Calculated properties

Mg2CuZn3(01-12) surface (space group R-3m, No. 166) | DFT-r2SCAN | surface energy per unit area: 1.22 J/m2